Calculated properties

* tetragonal RbCrF4 in P4/mbm: DFT (r2SCAN) r2SCAN saturation magnetization μ_0M_s 0.00 T
* triclinic FePtF5 in P-1: DFT (r2SCAN) r2SCAN saturation magnetization μ_0M_s 0.00 T
* tetragonal W4MnFeB4 in P4/m: DFT (r2SCAN) r2SCAN saturation magnetization μ_0M_s 0.00 T
* rhombohedral LiCa3RuO6 in R-3c: DFT (r2SCAN) r2SCAN saturation magnetization μ_0M_s 0.00 T
* trigonal Rb2ReBr6 in P-3m1: DFT (r2SCAN) r2SCAN saturation magnetization μ_0M_s 0.00 T
* Rb2ReI2Cl4 in I4/m: DFT (r2SCAN) r2SCAN saturation magnetization μ_0M_s 0.00 T
* trigonal LiMnWCl6 in P312: DFT (r2SCAN) r2SCAN saturation magnetization μ_0M_s 0.11 T
* trigonal LaMnOsO6 in P312: DFT (r2SCAN) r2SCAN saturation magnetization μ_0M_s 0.00 T
* tetragonal W2FeB2 in P4/mbm: DFT (r2SCAN) r2SCAN saturation magnetization μ_0M_s 0.00 T
* trigonal VPoCl6 in P-31m: DFT (r2SCAN) r2SCAN saturation magnetization μ_0M_s 0.00 T
* C1b MnNiSb: DFT (r2SCAN) r2SCAN saturation magnetization μ_0M_s 0.92 T
* skutterudite FeSb3: DFT (r2SCAN) r2SCAN saturation magnetization μ_0M_s 0.00 T
* orthorhombic CrOCl in Pmmn: DFT (r2SCAN) r2SCAN saturation magnetization μ_0M_s 0.74 T
* rhombohedral LiCa3OsO6 in R-3c: DFT (r2SCAN) r2SCAN saturation magnetization μ_0M_s 0.00 T
* NaMnCl3 in R-3: DFT (r2SCAN) r2SCAN saturation magnetization μ_0M_s 0.00 T
* rhombohedral OsSBr9 in R3: DFT (r2SCAN) r2SCAN saturation magnetization μ_0M_s 0.00 T